Computed values

GGA-PBEsol run on TiMnMg2N4 (P2/m) finished: formation energy = -1.04 eV per atom
RPBE run on Cu8NiCo3(0001) slab (P3m1), slab: large finished: DFT-RPBE adsorption energy E_ads of H = -0.17 eV, DFT-RPBE adsorption energy E_ads of S = -1.09 eV, RPBE adsorption energy of H relative to that of S = 0.92 eV
r²SCAN run on Ir3Ru2B3(10-10) slab (P-6m2) finished: E_surf = 2.45 J m-2
r²SCAN run on La4NiCd (F-43m), (111) surface, no spin finished: E_surf = 0.85 J m-2
r²SCAN run on Be2SnSiP4 (I-4) finished: net magnetic moment μ = 0.00 μB/atom
r²SCAN run on PtHf3(221) slab (Pm-3n) finished: workfunction = 3.60 eV
r²SCAN run on IrNbSi (F-43m) finished: ρ = 10.03 g cm⁻³, decomposition energy ΔEd (compound minus competing phases) = 91 meV per atom, cohesive energy Ec = 6.92 eV per atom
r²SCAN run on Nd2O3 (Ia-3) finished: shear modulus = 52 GPa, Young's modulus E = 139 GPa
r2SCAN+U run on Pt3NiCdO8 (R-3m) finished: calculated smallest direct gap = 2.07 eV
r²SCAN run on Re3Mo4W4Si22 (Cm) finished: formation energy = -0.35 eV per atom
r2SCAN0 run on Ba24BeHf5O36 (P-1) (remark: the magnetic order is undecided) finished: net magnetic moment μ = 0.03 μB/atom
r2SCAN+rVV10 run on Bi2Sr3Ba3N2 (P6_3/mmc) finished: net magnetic moment μ = 0.00 μB/atom
r²SCAN run on B8SbAs5P2 (Pm) finished: bulk modulus K = 142 GPa
DFT-LDA run on Pt3Ge2 (Pnma) finished: ρ = 15.59 g cm⁻³, decomposition energy ΔEd (compound minus competing phases) = -13 meV per atom, Fermi-level density of states = 0.31 per eV per atom
HSE run on PbCa2O4 (Pbam) finished: net magnetic moment μ = 0.00 μB/atom
r²SCAN run on Ti4Sc3Mn5O16 (P2/m) finished: formation energy = -2.92 eV per atom